DFT results

Q: What does r²SCAN+D3(BJ)-ATM give for the (010) face of CuLaSrTe3 (P21/m, monoclinic) (8.7 Å film)?
A: The ionization potential is 4.75 eV.

Q: What does r2SCAN meta-GGA give for the (110) face of ZnHgSe2 (I-42d, tetragonal) (4.2 Å film)?
A: The ionization potential is 5.86 eV.

Q: What does TASK give for the (010) face of ZnInScSe3 (P21/m, monoclinic) (7.8 Å film)?
A: The ionization potential is 5.08 eV.

Task: estimate the rVV10 result for a sheet of CaPS3 (R-3) (4 layers).
Answer: ionization potential 6.87 eV

Task: estimate the HISS result for the (001) face of V2Al2O7 (C2/c, monoclinic) (14.5 Å film).
Answer: ionization potential 7.33 eV

Task: estimate the DFT (PBEsol) result for an atomically thin sheet of Mn2GeI6.
Answer: ionization potential 5.46 eV

Q: What does optPBE-vdW give for the (11-20) face of KBrF6 (R-3m, rhombohedral) (7.7 Å film)?
A: The ionization potential is 8.57 eV.

Q: What does HSE06 hybrid DFT give for the (100) face of TaNa2RbSe4 (I-42m, tetragonal) (3.8 Å film)?
A: The ionization potential is 5.96 eV.

Q: What does DFT (PBEsol) give for the (110) face of TaRb3Se2Po2 (Fmm2, orthorhombic) (8.5 Å film)?
A: The ionization potential is 4.80 eV.

Task: estimate the HLE16 result for the (010) surface of Ba2HgAsSb (P21/m) (4.7 Å film).
Answer: ionization potential 4.28 eV

Q: What does optB88-vdW give for the (110) face of LaHS2 (P21/m, monoclinic) (10.1 Å film)?
A: The ionization potential is 4.23 eV.

Q: What does HSE06 hybrid DFT give for the (110) face of AgScSrSeTe2 (Cmcm, orthorhombic) (8.1 Å film)?
A: The ionization potential is 5.27 eV.

Task: estimate the optB88-vdW result for a slab cut parallel to the (001) plane of TlCO2H (about 9 Å thick, with S for the outermost O).
Answer: ionization potential 5.81 eV

Task: estimate the BEEF-vdW result for the (001) surface of YAlO3 (Pnma) (7.7 Å film).
Answer: ionization potential 6.53 eV

Task: estimate the HSE06 hybrid DFT result for the (110) face of CaSr3S4 (P4/mmm, tetragonal) (14.7 Å film).
Answer: ionization potential 5.19 eV

Q: What does r2SCAN meta-GGA give for the (10-10) surface of AcOH (R-3m) (7.2 Å film)?
A: The ionization potential is 4.51 eV.

Task: estimate the HSE06 hybrid DFT result for the (100) face of TiMgO3 (P-1, triclinic) (10.0 Å film).
Answer: ionization potential 6.55 eV

Q: What does DFT-LDA give for the (11-20) face of Al3InPAs3 (P3m1, trigonal) (4.0 Å film)?
A: The ionization potential is 5.75 eV.

Q: What does HISS give for a slab cut parallel to the (10-10) plane of Na3Sr3Sb2Bi (about 14 Å thick (on the ordered crystal's own axes))?
A: The ionization potential is 3.09 eV.

Q: What does DFT (PBEsol) give for the (100) surface of CaCu2GeSe4 (I-42m) (9.1 Å film)?
A: The ionization potential is 4.76 eV.

Task: estimate the r2SCAN meta-GGA result for the (010) face of CdCu2GeSeTe3 (Cm, monoclinic) (12.8 Å film).
Answer: ionization potential 5.13 eV

Q: What does DFT (PBEsol) give for a slab cut parallel to the (010) plane of ZnCd4S5 (about 10 Å thick ({110} on the underlying cubic axes), with Se for the outermost S)?
A: The ionization potential is 5.62 eV.

Q: What does DFT (PBEsol) give for the (110) face of GaRb4I5 (I4, tetragonal) (15.9 Å film)?
A: The ionization potential is 4.46 eV.

Q: What does DFT-LDA give for the (110) face of AlTl2NaF6 (Fm-3m, cubic) (8.8 Å film)?
A: The ionization potential is 7.08 eV.